First-principles data

| crystal | symmetry | case | method | remark | result |
|---|---|---|---|---|---|
| baddeleyite-type hafnium dioxide | - | defect pair of a substitutional Si impurity at the Hf site and a substitutional Sr impurity at the Hf site (Si_Hf–Sr_Hf), charge -1, spin 1/2, about C1 symmetry, nucleus: O with 3 Hf at 2.05 to 2.12 Å, 2.68 Å from the atom with the most spin | DD-PBE0 on HSE06 geometries | this charge is never the stable one | ¹⁷O Fermi contact term -4.69 MHz; ¹⁷O anisotropic HFCC A_aniso (A∥ = A_iso + 2A_aniso) -3.23 MHz; ¹⁷O NQCC -0.73 MHz; atomic spin population (Voronoi partitioning) 0.018 electrons |
| interstitial O near the interface of a-SiO2 on a-InGaZnO4 (interface model 2) | - | in a-InGaZnO4, 4.0 Å from interface 2, bonded to 2 In + 1 Zn for q = +1 and 2 In + 1 Zn for q = -2 | DFT (r2SCAN) | one site in one model; shallow levels aren't counted; the defect moves or rebonds away from this site | lowest-formation-energy charge state with the Fermi level at the valence band edge of amorphous InGaZnO4 1 e; thermodynamically stable charge state for E_F at the a-InGaZnO4 CBM -2 e |
| indium gallium oxide (amorphous, 3 In per 1 Ga) | - | O atom (bonded to 2 In and 1 Ga at 1.94 to 2.09 Å), pristine, quenched model 7 | LAK on r²SCAN geometries | such values missed their lab check; a learned potential made the glass | C_Q(¹⁷O) 4.77 MHz |
| α-cristobalite SiO2(101) surface with 4.9 single silanols/nm² | - | etch step (*O)3Si(CH3) + Cl(g) → (*O)3Si(CH2•) + HCl(g) (Cl• taking H), simulation cell of 1.63 nm² | r²SCAN+rVV10 | - | Cl-H distance at the transition state (a bond that the reaction forms) 1.45 Å; carbon–hydrogen separation in the transition state for the bond that breaks 1.45 angstrom; lower limit of the transition-state imaginary vibrational frequency 488 cm^-1 |
| SiCl4 adsorbed on Si-terminated MnP-type RhSi(011) (axes b < a < c) precovered with 3.8 PF3 per nm² | - | in-plane cell area 1.58 nm² | rev-vdW-DF2 | - | longest Cl-Si bond length in the adsorbate 2.04 angstrom |
| molybdenum | Im-3m, no. 229 | isolated [110] nanowire with a diameter of 0.42 nm, made, 4-atom repeat unit, axial transport at 300 K | PBEsol + non-self-consistent spin-orbit coupling on rescaled r²SCAN geometries | not checked against measurements | ballistic conductance at E − E_F = -0.2 eV 4.00 G₀; ballistic conductance at E − E_F = -0.1 eV 4.00 G₀; ballistic conductance at E − E_F = +0.1 eV 4.26 G₀; ballistic conductance at E − E_F = +0.2 eV 4.39 G₀ |
| (0001)-oriented wurtzite Al0.67Sc0.33N between shorted (111)-oriented platinum electrodes | - | 8 cation planes, ordered alloy, rarer cation in zigzag chains, fcc Pt strained to fit, abrupt single-domain slab, top electrode terminated by an Ru plane in place of its first Pt plane, P pointing away from the top interface | LDA on r²SCAN+rVV10 geometries | not checked against measurements; an electrode reconstructed | through-thickness electric field in the film (positive along P, negative against it) 3.3 MV/cm |
| wurtzite GaN | P63mc | Cd on Ga's site next to Sn on Ga's site, charge 0, atom: N with 2 Ga at 1.91 Å, 1 Sn at 2.01 Å and 1 Cd at 2.21 Å, 2.0 Å from the defect | r²SCAN ΔSCF | such values missed their lab check | N 1s core-level shift relative to the perfect crystal -0.22 eV; initial-state N 1s binding-energy shift with respect to the pristine crystal -0.13 eV; final-state contribution to the N 1s core-level shift relative to the perfect crystal -0.09 eV |
| V_As+F near the interface of Al2O3 and Ga-terminated GaAs(001) | - | 1.7 Å into the GaAs from interface 1, its upper cation-terminated (001) face against Al2O3 | DFT (r2SCAN) | one site in one model; a metastable level in HSE06; includes a wider rearrangement of the stack; its depth differs with its charge; the same calculation in HSE06 missed its lab check | E_t − E_v (-1/-2), GaAs 0.36 eV |
| indium zinc oxide (amorphous, 1 In per 2 Zn) | - | Zn atom (bonded to 4 O at 1.90 to 2.20 Å), pristine, quenched model 3 | r²SCAN with semicore states | such values missed their lab check; a learned potential made the glass | electric quadrupole interaction constant C_Q(⁶⁷Zn) -26.7 MHz |
| galena (lead sulphide) | Fm-3m, no. 225 | W at an interstitial site (W_i) | DD-RSH-CAM | this charge state isn't settled | minimum W–S interatomic distance in charge state +4 2.30 angstrom; minimum W–S interatomic distance in charge state +3 2.30 angstrom |
| amorphous In-Ga-Zn-O (In:Ga:Zn = 2:1:3) | - | O atom (of a hydroxyl; neighbours Zn at 1.99 Å (which has 4 O), Zn at 2.13 Å (4 O), Zn at 2.16 Å (5 O); H at 0.987 Å; 0.99 Å from the defect) at interstitial H (charge +1; as a hydroxyl; nearest metals Zn at 2.3 Å, Zn at 2.5 Å, Zn at 2.5 Å, Zn at 2.6 Å and Ga at 2.8 Å) | r²SCAN with half a core hole | such values missed their lab check; a learned potential made the glass | shift in the O K-edge absorption threshold with respect to the same atom without the defect 2.00 eV; E_centroid(with defect) − E_centroid(without defect) for the same atom's O K-edge absorption 1.33 eV |